Simulation summary

DFT-PBEsol gives CsCuO$_2$ (Cmcm) (temperature: 300) a c-axis lattice thermal conductivity at room temperature (BTE, PBEsol) of 9.08 W/m-K.

r2SCAN+rVV10 gives InSnS$_3$ (R$\bar{3}$) a magnetic moment per atom of 0.00 μB/atom.

r2SCAN+rVV10 predicts that KNa$_2$ErI$_6$ (C2) has a cell volume per atom of 39.3 Å^3/atom.

perturbation theory (r2SCAN) predicts that lithium aluminum selenide (Pna21) has an electronic dielectric constant supplied to AMSET of 4.5.

Boltzmann equation in r2SCAN, with In's mass set to 69.7 predicts that cubic spinel ZnIn$_2$O$_4$ (temperature: 300, mass of: In, mass: 69.7) has a directionally averaged κ$_L$ at room temperature from the r2SCAN phonon BTE with one element's mass altered of 18.26 W/m-K, a largest eigenvalue of κ$_{lat}$ (r2SCAN, phonon BTE, T = 300 K, one element's mass altered) of 18.26 W/m-K, a lattice thermal conductivity along the least conductive direction at room temperature (BTE, r2SCAN, one element's atomic mass modified) of 18.26 W/m-K, a ratio of κ$_{ph}$ along the most conductive direction to that along the least conductive at room temperature with one element assigned a different mass (Boltzmann transport, r²SCAN meta-GGA) of 1.00, an orientationally averaged lattice thermal conductivity κ$_l$ at room temperature with monoisotopic elements and mass substitution on one species (Peierls–Boltzmann equation, r2SCAN) of 18.45 W/m-K and an average phonon linewidth-to-frequency ratio at room temperature from the r2SCAN Boltzmann transport equation with the mass of one element modified of 1.46 %.

DFT-r2SCAN gives Hf$_4$ZrN$_5$ (I4/m) an electrical resistivity at 300 K of 17.9 μΩ·cm.

DFT-r2SCAN predicts that the (110) surface of B2 HfCo (Pm$\bar{3}$m) has a surface energy γ of 2.24 J m⁻².

DD-r2SCANH with spin-orbit coupling gives Ge$_4$SiS$_6$ (Cc) a DD-r²SCANH E$_g$(min. direct) − E$_g$(fundamental) of 0.15 eV.

r2SCAN+rVV10 predicts that Sc$_5$SiTe$_4$ (I4/m) has a volumetric mass density of 5.18 g/cm3, a formation energy with respect to competing phases of 21 meV/atom, a cohesive energy of 4.83 eV atom⁻¹ and a DOS at the Fermi level of 0.43 per eV per atom.

r2SCAN+rVV10 gives RbLaSe$_4$ (P4/nbm) a magnetic moment per atom of 0.00 μB/atom.

DFT-r2SCAN predicts that Gd$_2$Cu$_2$Sn (Cmmm) has a volumetric mass density of 8.62 g/cm3, a formation energy with respect to competing phases of 54 meV/atom, a cohesive energy of 4.29 eV atom⁻¹ and a DOS at the Fermi level of 0.54 per eV per atom.

r2SCAN+rVV10 predicts that HfTe (P4/nmm) has a plasma frequency along the a axis of 2.81 eV, a plasma frequency for light polarized along b of 2.81 eV, an unscreened plasma frequency along c of 2.15 eV and a highest Drude plasma frequency along any direction of 2.81 eV.

r2SCAN+rVV10 predicts that the (010) surface of Cd4Se3S (Pmn21) has a surface energy γ of 0.45 J m⁻².

DFT-r2SCAN gives MnPd$_5$S (P4/mmm) an elastic shear modulus of 50 GPa and a modulus of elasticity in tension of 135 GPa.

DFT-HSE06 gives Tb(SH)S (P2$_1$/m) (remark: 4f levels left out) a theoretical VBM–CBM gap of 3.03 eV.

DFT-HSE06 gives ZnGeO$_3$ ilmenite a theoretical VBM–CBM gap of 4.17 eV.

HSE06, with r2SCAN's spin-orbit correction gives HfGeO$_4$ (I4$_1$/a) a theoretical band gap energy E$_g$ of the photodiode material of 6.22 eV.

vdW-DF-cx predicts that Bi$_2$Ge$_3$Te$_6$ (R3m) has a magnetic moment per atom of 0.00 μB/atom.

DFT-r2SCAN predicts that Pd4Ag3 (R-3m) has a spin polarization P of the electric current (P < 0 for minority spin) of 0.00 %, a minimum plasma energy ħω_p over all directions of 4.97 eV, a highest Drude plasma frequency along any direction of 6.35 eV, a ρλ figure of merit of 9.1 10⁻¹⁶ Ω m², a best-axis resistivity scaling figure of merit ρ$_0$ × λ of 7.3 10⁻¹⁶ Ω m² and a ρλ figure of merit along the least favorable axis of 17.9 10⁻¹⁶ Ω m².

DFT-r2SCAN gives Ti$_5$Se$_4$ (I4/m) a spin polarization P of the electric current (P < 0 for minority spin) of 0.00 %, a minimum plasma energy ħω_p over all directions of 1.40 eV, a highest Drude plasma frequency along any direction of 1.45 eV, a ρλ figure of merit of 46.0 10⁻¹⁶ Ω m², a best-axis resistivity scaling figure of merit ρ$_0$ × λ of 44.4 10⁻¹⁶ Ω m² and a ρλ figure of merit along the least favorable axis of 49.8 10⁻¹⁶ Ω m².

DFT-r2SCAN predicts that Zr$_3$TaC$_4$ (Pm$\bar{3}$m) has a volumetric mass density of 8.35 g/cm3, a formation energy with respect to competing phases of 26 meV/atom, a cohesive energy of 7.87 eV atom⁻¹ and a DOS at the Fermi level of 0.20 per eV per atom.

DFT-r2SCAN gives the (211) surface of CaPr$_2$Sn$_2$ (P4/mbm) a surface energy γ of 0.93 J m⁻².

Meep, on r2SCAN+rVV10 gives Pr$_3$SnTe$_2$ (C2/c) a WGP extinction ratio at 248 nm of 30.9 dB and a wire-grid transmittance T at λ = 248 nm of 44 %.

DFT-HSE06 predicts that LaAuO$_3$ (Pbcm) has a theoretical direct gap E$_g$^dir of 3.51 eV and a theoretical band gap with SOC of 3.45 eV.

derived from displacements and Berry phases for the dielectric response (r2SCAN+U) predicts that MgVO$_3$ (Cmcm) has a wavenumber of the lowest infrared-active vibration of 160 cm-1.

DFT-HSE06 predicts that InGa$_3$Te$_4$ (P6$_3$mc) has a theoretical direct gap E$_g$^dir of 1.19 eV.

DFT-r2SCAN predicts that sulvanite-type Cu$_3$NbS$_4$ has a largest principal value of the r2SCAN BTE lattice thermal conductivity tensor at room temperature of 4.24 W/m-K.

r2SCAN+rVV10 gives Ba$_2$In$_2$Se$_5$ (Pbca) a Λ at κ$_{cum}$/κ$_L$ = 0.5 (r2SCAN phonon BTE, 300 K) of 30.2 nm and a four-phonon scattering rate of heat-carrying phonons normalized to their total rate at room temperature (Boltzmann equation, r2SCAN functional) of 6.0 %.

r2SCAN+U gives NiV3O8 (P1) (remark: the magnetic order is undecided) a largest atomic magnetic moment of 1.66 Bohr magnetons, a saturation magnetization of 0.26 T and an energy of the lowest non-ferromagnetic order relative to the ferromagnetic state of 0.0 meV per magnetic atom.

DFT-r2SCAN predicts that Sc$_2$Ti$_2$N$_3$ (C2/m) has a formation energy from the elements of -1.83 eV atom⁻¹.

an independent-particle absorption spectrum (r2SCAN, shifted to HSE06's gap) gives Sr$_2$TmNbO$_6$ (Imm2) (gap: HSE06, wavelength: 193, thickness: 500) (remark: 4f levels left out) a theoretical absorption onset relative to the band gap of 0.36 eV, an index of refraction n for 193 nm light of 2.29 and a birefringence at a wavelength of 193 nm of 0.023.

r2SCAN+rVV10 predicts that the (20-1) surface of In2Sn (C2/m) has a surface energy γ of 0.54 J m⁻².